PBEsol run on Sn2Cu3Co3 (space group Pmmm, No. 47) (remark: doubtful) finished: net magnetic moment μ = 0.18 μ_B/atom
PBEsol run on CsMoO3 (space group P21/m) finished: net magnetic moment μ = 0.20 μ_B/atom
AM05 run on Mn3Nb2Ta (space group P4/mmm, No. 123), (110) surface, 4.3 Å film finished: net magnetic moment μ = 0.62 μ_B/atom
PBEsol run on Fe7Si (space group I4/mmm, No. 139), (100) surface, 5.9 Å film finished: net magnetic moment μ = 1.99 μ_B/atom
HSE06 run on Cr2Sr3O8 (space group C2, No. 5), (100) surface, 12.9 Å film finished: net magnetic moment μ = 0.15 μ_B/atom
LDA run on Sn2VS2Se4 (space group Cm, No. 8), two-dimensional structure, 2 layers finished: net magnetic moment μ = 0.06 μ_B/atom
HISS run on UCs2I6 (space group P-3m1, No. 164) finished: net magnetic moment μ = 0.22 μ_B/atom
HSEsol run on Fe5Co3PtNi (space group P4mm), (110) surface, 7.7 Å film finished: net magnetic moment μ = 2.31 μ_B/atom